DFT results

RPBE predicts that a single Mo adatom on Cu(111) under 3% of biaxial compression (remark: not checked against measurements) has an E_d (hopping, easiest direction) of 0.010 eV.
r²SCAN+rVV10 gives a single Cu adatom on Ru(0001) with Pd in a quarter of its top layer (remark: not checked against measurements; the added element's arrangement is assumed) an E_d (hopping, easiest direction) of 0.314 eV.